1. amorphous SiO2 surface with an OH density of 4.1 nm⁻², (cyclopentadienyl)trimethoxohafnium adsorbed on a full inhibitor layer of bis(dimethylamino)dimethylsilane (bound by SiMe2(NMe2)2 + H* → SiC4H12N* + C2H7N; 2.1 per nm²), less one molecule per cell,, cell footprint 1.45 nm²: transition-state theory on rev-vdW-DF2//r2SCAN+rVV10 (remark: not checked against measurements; one patch of a glass that a learned potential made; the reference layer relaxed to a lower form; the slab has a lower form; with estimated vibrations) Arrhenius desorption activation energy of the intact molecule at 250 °C 0.67 eV, 150 °C rate constant for desorption as the intact molecule, as log10(k/s⁻¹) 10.3, 250 °C rate constant for desorption as the intact molecule, as log10(k/s⁻¹) 11.9, 350 °C rate constant for desorption as the intact molecule, as log10(k/s⁻¹) 12.9